{"compound": "LiMoOBr2F3", "space_group": "P-1", "system": "(-211) surface", "method": "r²SCAN+rVV10", "remark": "perhaps lowered by a distortion", "surface energy σ [J/m²]": 0.13}
{"compound": "andalusite (Al₂SiO₅)", "experimental value": "formation enthalpy -2592 kJ/mol, or -3.3574 eV/atom (andalusite, 298.15 K)", "method": "HSE06 hybrid DFT", "E_f [eV atom⁻¹]": -3.07}